Simulation summary

| Compound | Space group | System | Functional | Remark | ¹⁴N NQCC [MHz] | Voronoi atomic spin population ρ [electrons] |
|---|---|---|---|---|---|---|
| β-Si3N4 | P63/m | C on N's site, charge 0, spin 1/2, on the N site with 3 Si at a mean 1.73 Å, about C3h symmetry, nucleus: N with 3 Si at 1.73 Å, 2.85 Å from the atom with the most spin, mean of 3 alike | r2SCAN on HSE06 geometries | - | -2.25 | -0.001 |
| wurtzite AlN | P63mc | vacancy of Al next to a vacancy of N, charge +1, spin 1/2, about C1 symmetry, nucleus: N with 4 Al at 1.88 to 1.90 Å, 2.91 Å from the atom with the most spin, the higher in isotropic coupling's size of 2 such | r2SCAN on HSE06 geometries | - | 0.08 | 0.034 |
| Si2N2O | Cmc21 | vacancy of N, charge 0, spin 1/2, about C1 symmetry, nucleus: N with 3 Si at 1.71 to 1.72 Å, 4.67 Å from the atom with the most spin | r2SCAN on HSE06 geometries | a lower, rearranged state exists; the state is in doubt | -1.71 | 0.053 |